DFT results

hexagonal InCu5 in P-62m by DFT (r2SCAN) -> formation energy 0.01 eV/atom